{"formula": "amorphous InGaZnO4 of low density (5.24 g/cm³)", "case": "O atom (bonded to 3 In; 3.96 Å from the defect) at interstitial H (charge -1; as H on metal; nearest metals Zn at 1.8 Å, In at 1.9 Å, Zn at 2.7 Å, Ga at 2.7 Å and In at 2.8 Å)", "xc": "LAK on r2SCAN geometries", "remark": "such values missed their lab check; a learned potential made the glass; usually not the lowest form at this charge; includes a lasting rearrangement of the glass", "quadrupole coupling C_Q of ¹⁷O [MHz]": 4.57}
{"formula": "clean ruthenium (0001) surface", "case": "reaction SiCl4 → SiCl3* + Cl* (dissociative adsorption), 1.01 nm² cell", "xc": "r2SCAN+rVV10", "zero-point correction to the activation barrier (from the adsorbed state) [eV]": -0.02, "zero-point correction to the transition-state energy (relative to the separated reactants) [eV]": -0.01, "zero-point correction to the adsorption energy before reaction [eV]": 0.01}